According to r2SCAN meta-GGA, an Al-on-Ge substitution in NaGeSbO₅ in C2/c, #15 (on 1 of 6 sublattice sites) (remark: doubtful) has a substitution energy of -1.01 eV.

According to r2SCAN+D3(BJ), a Br-on-O substitution in Ti₃SiO in Cmcm, #63 (on 1 of 6 sublattice sites) has a substitution energy of 7.35 eV.

At the DFT (PBEsol) level, a Ge-on-P substitution in BaGaP₂O₈ in P3̄, #147 (on 1 of 6 sublattice sites) shows a substitution energy of 5.63 eV.

According to r2SCAN meta-GGA, Cd substituting for Al (site 1 of 2) in RuNiCu2Al4 in Amm2 (1 in 16) has a substitution energy of 1.53 eV.

At the r2SCAN+rVV10 level, Cd substituting for Ag (3-fold site) in Ag4TeO4S in P213 (1 in 16) shows a substitution energy of -0.38 eV.

At the r2SCAN+SOC level, a Li-on-Zn substitution in LaZnSi in P6₃/mmc, #194 (on 1 of 12 sublattice sites) (remark: doubtful: it includes the strain energy of another functional's geometry) shows a substitution energy of 0.63 eV.

According to WC, an Ag-on-Cd substitution (next to 1 Se and 3 Te) in ordered Cd₀.₅Hg₀.₅Se₀.₂₅Te₀.₇₅ in Pm, #6 (on 1 of 8 sublattice sites) (remark: doubtful: it includes the strain energy of another functional's geometry) has a substitution energy of 1.32 eV.

At the rev-vdW-DF2 level, an As-on-Sn substitution (8-fold site) in La₂Rh₄AgSn₃ in C222, #21 (on 1 of 9 sublattice sites) (remark: doubtful: it includes the strain energy of another functional's geometry) shows a substitution energy of -0.50 eV.

At the r2SCAN+rVV10 level, a Tl-on-In substitution in YInO₃ in P6₃cm, #185 (on 1 of 6 sublattice sites) shows a substitution energy of 2.65 eV.

At the HSE06 hybrid DFT level, an As-on-Se substitution (site 2 of 3) in ordered Mg₀.₁₂₅Cd₀.₈₇₅Se₀.₇₅Te₀.₂₅ in C2, #5 (on 1 of 18 sublattice sites) shows a substitution energy of 2.68 eV.

At the r2SCAN+D3(BJ) level, a S-on-O substitution (site 2 of 2) in Mg₅VO₆ in C2/m, #12 (on 1 of 18 sublattice sites) (remark: doubtful: it includes the strain energy of another functional's geometry) shows a substitution energy of 4.93 eV.

According to LAK, a Cs-on-K substitution (next to 6 Br) in K₅HBr₄ in I4/mmm, #139 (on 1 of 15 sublattice sites) (remark: doubtful: it includes the strain energy of another functional's geometry) has a substitution energy of 0.33 eV.